Calculated properties

formula & symmetry & system & method & remark & result \\
\hline
LaRu & P6$_{3}$/mmc & neutral interstitial O atom, 32-atom supercell & r2SCAN & - & maximum host-atom displacement Δr$_{max}$ 0.143 angstrom \\
Tl$_{2}$Cu$_{2}$SnSe$_{4}$ & Fmm2 & neutral Sn on the Se site (site 1 of 2), 36-site supercell, all Δμ = 0 relative to the elemental phases & PBEsol & - & defect formation energy 1.33 eV \\
Ta$_{3}$Cr$_{8}$Ga & P3m1 & Cr-site Fe (site 2 of 4), 1 out of 24 & optB88-vdW & doubtful: it includes the strain energy of another functional's geometry & ΔE$_{sub}$ -0.40 eV \\
CsKC2 & Pnma & (010) surface, 11.7 Å film & PBEsol & - & E$_{surf}$ 0.26 J/m² \\
YSc$_{2}$Pd$_{4}$In & R$\bar{3}$m & (10$\bar{1}$0) facet, film thickness 6.7 Å & r2SCAN & - & E$_{surf}$ 1.36 J/m² \\
Mg3WO6 & P21/c & (010) surface, 10.6 Å film & N12-SX & doubtful: it includes the strain energy of another functional's geometry & E$_{surf}$ 1.22 J/m² \\
Ba$_{2}$Pt$_{4}$InSn & P$\bar{3}$m1 & neutral Pt-site vacancy (next to 3 In and 3 Pt), 32-atom supercell & r2SCAN+SOC & - & density of states within about 0.4 eV of the Fermi energy 0.451 states/eV per atom \\
zinc-blende ZnPo & - & Zn-site Au, 1 out of 16 & PET-MAD-S 1.6 (machine-learned potential) & - & ΔE$_{sub}$ 1.23 eV \\
ZrSi$_{2}$O$_{6}$ & C2/c & Si-site In, 1 out of 8 & HISS & - & calculated largest spacing between adjacent energy levels near the Fermi level 4.437 eV; calculated E$_{gap}$ (HOMO-LUMO) 3.025 eV; net spin magnetisation per cell 1 μ_B; maximum atom-resolved spin moment 0.750 μ_B \\
Zr5Sn3C & P63/mcm & neutral Zr vacancy (17-fold site), 36-atom cell & PBEsol & doubtful: the average over energy may be far from the value at the Fermi level itself, and can even change the other way & density of states within about 0.4 eV of the Fermi energy 0.591 states/eV per atom \\
Co5NiS8 & I-4m2 & neutral Ni-on-S antisite (next to 3 Co and 1 Ni), 28-atom cell, from the pure elements & GAM & - & defect formation energy 2.42 eV \\
SrPd2GaSi & P4/nmm & (100) surface, 6.4 Å film & PET-MAD-S 1.6 (machine-learned potential) & - & E$_{surf}$ 1.00 J/m² \\
MgFeIr$_{2}$ & Fm$\bar{3}$m & (110) facet, film thickness 6.4 Å & HSE06 & doubtful & work function 4.34 eV \\
MgVN$_{2}$ & R$\bar{3}$m & (11$\bar{2}$0) facet, film thickness 5.8 Å & LDA & - & density of states within about 0.2 eV of the Fermi energy 0.549 states/eV per atom; maximum atom-resolved spin moment 0.000 μ_B \\
BaAu2 & I41/amd & - & HSE06 & doubtful: it includes the strain energy of another functional's geometry & formation energy -0.70 eV atom⁻¹ \\
In2Au2Sn & P-3m1 & (0001) surface, 12.8 Å film & PBEsol & doubtful & density of states within about 0.2 eV of the Fermi energy 0.393 states/eV per atom \\
Ti$_{2}$NbGe & P2$_{1}$/m & - & r2SCAN+D3(BJ)-ATM & - & formation energy -0.41 eV atom⁻¹ \\
NbW & - & (010) film, ~11 Å thick ({100} of the parent cubic lattice), outermost W replaced by Ta & HSE06 & - & work function 3.90 eV \\
Hf$_{2}$RuAu$_{6}$ & C2/m & (100) facet, film thickness 12.0 Å & PBEsol & - & E$_{surf}$ 1.50 J/m² \\
TaMnGe & P$\bar{6}$2m & - & MACE-MPA-0 (machine-learned potential) & - & cell volume per atom 14.6 Å3/atom \\
double perovskite Bi$_{2}$MnNiO$_{6}$ & P2$_{1}$/c & - & PBEsol+U & - & maximum atom-resolved spin moment 3.175 μ_B \\
PdAgCu$_{4}$Sn$_{2}$ & Pm & neutral Sn-site vacancy (site 2 of 2), 32-atom supercell & r2SCAN & - & average outward displacement of the defect's nearest neighbors -0.072 angstrom; maximum host-atom displacement Δr$_{max}$ 0.211 angstrom \\
SrMg$_{6}$Zn$_{4}$ & P$\bar{6}$m2 & neutral Zn-site vacancy (8-fold site), 33-atom supercell & optB88-vdW & - & density of states within about 0.4 eV of the Fermi energy 0.403 states/eV per atom \\
ordered Sn$_{0.5}$Ge$_{0.5}$PtO$_{4}$ & Immm & - & SevenNet-0 (machine-learned potential) & - & cell volume per atom 11.4 Å3/atom \\
tetragonal FeSi$_{2}$ & - & Si-site Ge, 1 out of 16 & HISS & - & density of states within about 0.4 eV of the Fermi energy 0.222 states/eV per atom \\
CaMnGe$_{2}$O$_{7}$ & C2 & Ge-site vanadium, 1 out of 6 & LDA & doubtful: it includes the strain energy of another functional's geometry & ΔE$_{sub}$ -3.05 eV \\
La$_{8}$Ge$_{3}$AsTe$_{4}$ & R$\bar{3}$m & neutral Ge-site vacancy, 32-atom supercell & r2SCAN & - & density of states within about 0.4 eV of the Fermi energy 0.378 states/eV per atom \\
NbCoTe$_{2}$ & P3m1 & neutral Nb-site vacancy, 36-site supercell, all Δμ = 0 relative to the elemental phases & rVV10 & - & defect formation energy 2.53 eV \\
Ir$_{3}$Te$_{8}$ & R$\bar{3}$ & Te-site I (4-fold site), 1 out of 32 & PBEsol & - & density of states within about 0.4 eV of the Fermi energy 0.304 states/eV per atom \\
Zr2TaSi2 & P4/mbm & Bi substituting for Si, 25% Bi & r2SCAN & doubtful: the average over energy may be far from the value at the Fermi level itself, and can even change the other way & density of states within about 0.4 eV of the Fermi energy 0.406 states/eV per atom \\
InMnF$_{3}$ & C2/m & (100) facet, film thickness 16.2 Å & r2SCAN & not the ground state & magnetic moment per atom 1.00 μB per atom \\
SnMoS$_{2}$Se$_{2}$ & P1 & - & r2SCAN+rVV10 & - & lattice parameter along the a axis 3.396 angstrom; b-axis lattice constant 6.474 angstrom; c-axis length 12.62 angstrom \\